We ran HSE06 on In3AlGaSbAs4 in Cm (remark: doubtful: it includes the strain energy of another functional's geometry) and found that its mixing enthalpy with respect to Cm In3Ga2SbAs4 and Cm In3Al2SbAs4 is -2.868 meV atom⁻¹.
We ran PBEsol on rhombohedral YAu4Zn3 in R-3m and found that its electronic DOS in a window of about ±0.2 eV centered on the Fermi energy is 0.388 states/eV per atom, its isotropic shear modulus μ (Hill approximation) is 30.27 GPa, its E_VRH is 83.45 GPa, its C11 is 190.3 GPa, its C12 is 99.97 GPa and its C13 is 90.37 GPa.
When CuMnBr6 in C2/m is calculated with SOGGA11, the maximum local spin moment is 2.908 Bohr magnetons.
When a Ti-on-Zr substitution (Ti_Zr) (next to 2 Ni and 10 Si) in orthorhombic Zr2NiSi3 in Fmmm (1/8 substitution) is calculated with PBEsol, the electronic DOS in a window of about ±0.4 eV centered on the Fermi energy is 0.310 states/eV per atom.
We ran r²SCAN on the (100) surface of Cu2GeS3 in Cmc21 (11.0 Å film) and found that its EA is 4.08 eV.
We ran PBEsol on the (100) monoclinic Pb4S2SeTe surface in C2/m (14.0-Å-thick slab) and found that its EA is 4.29 eV.
When the (010) monoclinic MgSnPAs surface in Cc (4.2-Å-thick slab) is calculated with r²SCAN, the EA is 4.09 eV.
When tetragonal NiAuSn4 in P4/mmm is calculated with PET-OMat-S (machine-learned potential), the C44 is 8.16 GPa, the ν (Hill average) is 0.412, the longitudinal acoustic velocity (polycrystalline average) is 3.137 km/s, the polycrystalline shear wave velocity is 1.212 km/s and the Debye characteristic temperature from elastic data is 142.8 K.